Computed values

## Ru2ZrSi2 (I4/mmm), on the lattice of ZrNi2Si2
r²SCAN results
electron-phonon resistivity at 300 K: 14 μΩ·cm

## Al3InAs4 (P-43m), at 6 GPa
DFT-LDA results
volume: 22 Å³ per atom

## Al3LiY3Ge2 (P-62m)
GGA-PBEsol results
ΔEf: -0.7 eV per atom

## SnK2Se3 (P-1), -1.5% biaxial strain in the (001) plane, other dimensions held
PET-OMAD-S (machine-learned potential) results
energy difference ΔE with respect to the unstrained lattice: 1.620 meV/atom
avg. in-plane stress (+ = tension): -0.554 GPa

## TlRb2I3 (Immm)
LAK results
remark: doubtful
hole conductivity effective mass (directional harmonic mean): 1.198 m0

## AuZr2B2 (Cmmm)
r²SCAN results
ΔEf: -0.8 eV per atom

## half-Heusler PtTiGe (F-43m), +1.5% uniaxial strain along [110]
B1WC results
theoretical minimum direct band gap: 2.645 eV

## Pd2Ni3Co (P3m1), on the lattice of CoNi3Cu2
DFT-LDA results
magnetic moment: 0.6 μB/atom

## AlAgSiS4 (I-4), +0.5% biaxial strain in the (001) plane
N12 results
static dielectric constant κ: 7

## InSc2La2N5 (R3m)
r2SCAN+D3(BJ) results
CBM effective mass: 0.47 m0

## CrZrCN (R3m)
MS1 results
remark: not the ground state
volume: 11 Å³ per atom

## MgIn2SnAs4 (I-42m), +0.5% biaxial strain in the (001) plane
r²SCAN results
energy difference ΔE with respect to the unstrained lattice: 0.316 meV/atom
avg. in-plane stress (+ = tension): 0.358 GPa

## Mo2V5 (I4/mmm)
GGA-PBEsol results
K0: 220 GPa

## HfNbSi2As2 (P4mm)
GGA-PBEsol results
ΔEf: -0.7 eV per atom

## Al3CuTi4 (P4/mmm)
GGA-PBEsol results
electron-phonon resistivity at 300 K: 24 μΩ·cm

## SnTi2S3Se3 (P3m1)
optB88-vdW results
D(E) averaged from about 0.2 eV below to about 0.2 eV above EF: 0.185 states/eV per atom